Computed values

NiCuAl in F4̄3m / DFT (PBE) / formation enthalpy: -0.08 eV/atom
brookite titania, (010) face, 9.3 Å thick film / DFT (PBEsol) / VBM depth below vacuum: 7.92 eV; vs observed: TiO2 (anatase, I41/amd): ionisation energy 7.3 eV (valence band maximum relative to vacuum)
ordered In₀.₇₅Al₀.₂₅P₀.₅As₀.₅ in Pmm2, substitutional mercury on the indium site (Hg_In) (site 1 of 2), dopant: Hg, 8.33% / DFT (r2SCAN) / unit cell dimension a: 4.148 angstrom / length of lattice vector b: 8.341 angstrom / lattice parameter c: 5.902 angstrom / average nearest-neighbor distance at the 4-coordinate dopant site: 2.589 angstrom / ΔV/V (per-atom volumes): -0.139 %
ordered NaTa₀.₅Nb₀.₅O₃ in C2 / DFT (LDA) (remark: doubtful) / CBM effective mass: 2.25 m₀
ordered BiSbSe₀.₅Te₂.₅ in Pm, nanosheet, 3 monolayers / hybrid DFT (HSE06) (remark: doubtful) / electron affinity χ: 4.54 eV
CoNiB in Fmmm / DFT (r2SCAN) / average volume per atom: 8.6 Å3/atom
CoRhAl in P3m1, (112̄0) face, 4.0 Å thick film / SevenNet-0 (machine-learned potential) / γ_surf: 1.73 J/m²
W₂MoReS₈ in Pmm2, substitutional tantalum on the tungsten site (Ta_W) (site 1 of 2), 1-in-4 replacement / PBE+D3(BJ) / unit cell dimension a: 3.161 angstrom / length of lattice vector b: 12.10 angstrom / lattice parameter c: 5.444 angstrom / average nearest-neighbor distance at the 6-coordinate dopant site: 2.438 angstrom / ΔV/V (per-atom volumes): 0.884 %